DFT results

formula; symmetry; system; theory; cell parameter a [angstrom]; unit-cell edge length b [angstrom]; c lattice constant [angstrom]; theoretical density [g cm⁻³]; average nearest-neighbor distance [angstrom]; shortest Tl nearest-neighbour distance [angstrom]
TaTlO4; No. 36; -1.6% (001) biaxial strain; GGA-PBE; 3.694; 16.14; 5.622; 8.901; 2.029; 2.265